[PBEsol] Co1 Mo1 Si1 (space group Pnma): PBEsol orientation-averaged coefficient of linear thermal expansion α at 300 K in the full quasiharmonic approximation = 7.4 ppm/°C, proportion of the positive thermal expansion contribution cancelled by negative-Grüneisen phonons at 300 K in PBEsol = 0.00 %